Computed values

r2SCAN meta-GGA predicts that tetragonal UAsSe [P4/nmm] has a Fermi-level DOS projected onto U 6d orbitals (per eV per U atom) of 0.11, a Fermi-level DOS projected onto U 5f orbitals (per eV per U atom) of 1.23, a Fermi-level DOS projected onto As 4s orbitals (per eV per As atom) of 0.025, a Fermi-level DOS projected onto As 4p orbitals (per eV per As atom) of 0.21 and a Fermi-level DOS projected onto Se 4p orbitals (per eV per Se atom) of 0.050.
r2SCAN meta-GGA predicts that Pd4Pt4Al [I4/mmm] has a Fermi-level DOS projected onto Pd 4d orbitals (per eV per Pd atom) of 0.94, a Fermi-level DOS projected onto Pt 5d orbitals (per eV per Pt atom) of 1.10 and a Fermi-level DOS projected onto Al 3p orbitals (per eV per Al atom) of 0.16.
r2SCAN meta-GGA gives tetragonal intermetallic CrPd$_{15}$Sn$_4$ [P4/mmm] a Fermi-level DOS projected onto Cr 3d orbitals (per eV per Cr atom) of 1.88, a Fermi-level DOS projected onto Pd 4d orbitals (per eV per Pd atom) of 0.35, a Fermi-level DOS projected onto Sn 5s orbitals (per eV per Sn atom) of 0.042 and a Fermi-level DOS projected onto Sn 5p orbitals (per eV per Sn atom) of 0.18.
r2SCAN meta-GGA predicts that tetragonal Cu$_4$Sr$_2$GeSb$_3$ [P$\bar{4}$m2] has a Fermi-level DOS projected onto Sr 4d orbitals (per eV per Sr atom) of 0.19, a Fermi-level DOS projected onto Cu 3d orbitals (per eV per Cu atom) of 0.13, a Fermi-level DOS projected onto Ge 4s orbitals (per eV per Ge atom) of 0.026, a Fermi-level DOS projected onto Ge 4p orbitals (per eV per Ge atom) of 0.40, a Fermi-level DOS projected onto Sb 5s orbitals (per eV per Sb atom) of 0.017 and a Fermi-level DOS projected onto Sb 5p orbitals (per eV per Sb atom) of 0.41.
r2SCAN meta-GGA gives tetragonal Ti$_3$P (titanium phosphide) [P4$_2$/n] a Fermi-level DOS projected onto Ti 3d orbitals (per eV per Ti atom) of 0.74 and a Fermi-level DOS projected onto P 3p orbitals (per eV per P atom) of 0.041.
r²SCAN+rVV10 predicts that Ca2YTe3 [Immm] has a Fermi-level DOS projected onto Ca 3d orbitals (per eV per Ca atom) of 0.30, a Fermi-level DOS projected onto Y 4d orbitals (per eV per Y atom) of 1.17, a Fermi-level DOS projected onto Te 5s orbitals (per eV per Te atom) of 0.002 and a Fermi-level DOS projected onto Te 5p orbitals (per eV per Te atom) of 0.051.
r²SCAN+rVV10 predicts that monoclinic Bi$_2$Sc$_4$SbTe [P2/m] has a Fermi-level DOS projected onto Te 5p orbitals (per eV per Te atom) of 0.047.
r2SCAN meta-GGA gives orthorhombic intermetallic Ti$_6$WFe$_5$ [Immm] a Fermi-level DOS projected onto Ti 3d orbitals (per eV per Ti atom) of 0.46, a Fermi-level DOS projected onto W 5d orbitals (per eV per W atom) of 0.68 and a Fermi-level DOS projected onto Fe 3d orbitals (per eV per Fe atom) of 0.77.
r2SCAN meta-GGA predicts that cubic intermetallic PdCuZnIn [F$\bar{4}$3m] has a Fermi-level DOS projected onto Pd 4d orbitals (per eV per Pd atom) of 0.18, a Fermi-level DOS projected onto Cu 3d orbitals (per eV per Cu atom) of 0.071, a Fermi-level DOS projected onto Zn 3d orbitals (per eV per Zn atom) of 0.007, a Fermi-level DOS projected onto In 5s orbitals (per eV per In atom) of 0.071 and a Fermi-level DOS projected onto In 5p orbitals (per eV per In atom) of 0.42.
r2SCAN meta-GGA gives trigonal MgAl$_2$Ge$_2$ (magnesium aluminum germanide) [P$\bar{3}$m1] a Fermi-level DOS projected onto Al 3p orbitals (per eV per Al atom) of 0.037, a Fermi-level DOS projected onto Ge 4s orbitals (per eV per Ge atom) of 0.009 and a Fermi-level DOS projected onto Ge 4p orbitals (per eV per Ge atom) of 0.12.
r2SCAN meta-GGA predicts that 6R-CaGe$_2$ has a Fermi-level DOS projected onto Ca 3d orbitals (per eV per Ca atom) of 0.14, a Fermi-level DOS projected onto Ge 4s orbitals (per eV per Ge atom) of 0.021 and a Fermi-level DOS projected onto Ge 4p orbitals (per eV per Ge atom) of 0.055.
r²SCAN+rVV10 gives monoclinic Bi$_2$La$_4$AsN$_2$ [C2/m] a Fermi-level DOS projected onto N 2p orbitals (per eV per N atom) of 0.13.
r²SCAN+rVV10 predicts that trigonal AuNb$_2$Te$_4$ (gold niobium telluride) [P3m1] has a Fermi-level DOS projected onto Au 5d orbitals (per eV per Au atom) of 0.084, a Fermi-level DOS projected onto Nb 4d orbitals (per eV per Nb atom) of 1.29, a Fermi-level DOS projected onto Te 5s orbitals (per eV per Te atom) of 0.011 and a Fermi-level DOS projected onto Te 5p orbitals (per eV per Te atom) of 0.18.
r2SCAN meta-GGA gives orthorhombic SrRhSb (strontium rhodium antimonide) [Pnma] a Fermi-level DOS projected onto Sr 4d orbitals (per eV per Sr atom) of 0.34, a Fermi-level DOS projected onto Rh 4d orbitals (per eV per Rh atom) of 0.76, a Fermi-level DOS projected onto Sb 5s orbitals (per eV per Sb atom) of 0.037 and a Fermi-level DOS projected onto Sb 5p orbitals (per eV per Sb atom) of 0.53.
r2SCAN meta-GGA gives MnFe3Ni6 [P21/m] a Fermi-level DOS projected onto Mn 3d orbitals (per eV per Mn atom) of 0.23, a Fermi-level DOS projected onto Fe 3d orbitals (per eV per Fe atom) of 0.55 and a Fermi-level DOS projected onto Ni 3d orbitals (per eV per Ni atom) of 0.42.
r2SCAN meta-GGA predicts that MnPdCu14 [Amm2] has a Fermi-level DOS projected onto Mn 3d orbitals (per eV per Mn atom) of 0.27, a Fermi-level DOS projected onto Pd 4d orbitals (per eV per Pd atom) of 0.15 and a Fermi-level DOS projected onto Cu 3d orbitals (per eV per Cu atom) of 0.089.
r2SCAN meta-GGA gives orthorhombic ScWSi (scandium tungsten silicide) [Pnma] a Fermi-level DOS projected onto Sc 3d orbitals (per eV per Sc atom) of 0.51, a Fermi-level DOS projected onto W 5d orbitals (per eV per W atom) of 0.54 and a Fermi-level DOS projected onto Si 3p orbitals (per eV per Si atom) of 0.085.
r2SCAN meta-GGA predicts that ZrTaNb2 [Fm-3m] has a Fermi-level DOS projected onto Zr 4d orbitals (per eV per Zr atom) of 1.42, a Fermi-level DOS projected onto Ta 5d orbitals (per eV per Ta atom) of 1.15 and a Fermi-level DOS projected onto Nb 4d orbitals (per eV per Nb atom) of 1.61.
r2SCAN meta-GGA gives Ac2AgIrO8 [P-1] a Fermi-level DOS projected onto Ag 4d orbitals (per eV per Ag atom) of 0.010, a Fermi-level DOS projected onto Ac 6d orbitals (per eV per Ac atom) of 0.011, a Fermi-level DOS projected onto Ac 5f orbitals (per eV per Ac atom) of 0.004, a Fermi-level DOS projected onto Ir 5d orbitals (per eV per Ir atom) of 0.30 and a Fermi-level DOS projected onto O 2p orbitals (per eV per O atom) of 0.077.
r2SCAN meta-GGA gives orthorhombic intermetallic Sr$_2$Pt$_3$Al$_5$ [Cmc2$_1$] a Fermi-level DOS projected onto Sr 4d orbitals (per eV per Sr atom) of 0.49, a Fermi-level DOS projected onto Pt 5d orbitals (per eV per Pt atom) of 0.21 and a Fermi-level DOS projected onto Al 3p orbitals (per eV per Al atom) of 0.47.
r2SCAN meta-GGA gives AuSe2 [P21/m] a Fermi-level DOS projected onto Au 5d orbitals (per eV per Au atom) of 0.025 and a Fermi-level DOS projected onto Se 4p orbitals (per eV per Se atom) of 0.044.
r2SCAN meta-GGA predicts that hexagonal intermetallic CaAgIn [P$\bar{6}$2m] has a Fermi-level DOS projected onto Ca 3d orbitals (per eV per Ca atom) of 0.53, a Fermi-level DOS projected onto Ag 4d orbitals (per eV per Ag atom) of 0.044, a Fermi-level DOS projected onto In 5s orbitals (per eV per In atom) of 0.046 and a Fermi-level DOS projected onto In 5p orbitals (per eV per In atom) of 0.66.
r2SCAN meta-GGA predicts that NbIrZn [Cmcm] has a Fermi-level DOS projected onto Nb 4d orbitals (per eV per Nb atom) of 0.74, a Fermi-level DOS projected onto Ir 5d orbitals (per eV per Ir atom) of 0.34 and a Fermi-level DOS projected onto Zn 3d orbitals (per eV per Zn atom) of 0.011.
r2SCAN meta-GGA predicts that orthorhombic Sc$_3$Si$_5$ (scandium silicide) [Fdd2] has a Fermi-level DOS projected onto Sc 3d orbitals (per eV per Sc atom) of 0.56 and a Fermi-level DOS projected onto Si 3p orbitals (per eV per Si atom) of 0.15.